Calculated properties

When the first transition state in the aqueous cleavage of the Si-Si bond of Si(OSiH3)(SiH3)(OH)-SiH3 (a cluster model of silicon with oxygen) by OH⁻ (3 further explicit waters, etchant at 1 mol/L, associative path; at this point: Si-O forms and H transfer) is calculated with B3LYP-D4/C-PCM, the internuclear distance of the scissile Si–Si bond to the leaving group is 2.352 Å, the imaginary-mode frequency νi (magnitude) is 754 cm-1, the Si···O distance for the bond being formed is 2.796 Å and the angle between the forming bond and the leaving-group bond is 73 deg.
When the transition state in the aqueous cleavage of the Si-Si bond of SiH2(SiH3)-SiH3 (a cluster model of silicon) by HF with HCl (3 further explicit waters, etchant at 1 mol/L, its parts already together, direct path with no adduct; at this point: Si-F forms, Si-Si breaks and 3 H transfers) is calculated with B3LYP-D4/C-PCM, the internuclear distance of the scissile Si–Si bond to the leaving group is 3.019 Å, the imaginary-mode frequency νi (magnitude) is 162 cm-1, the Si···F distance for the bond being formed is 1.702 Å and the angle between the forming bond and the leaving-group bond is 166 deg.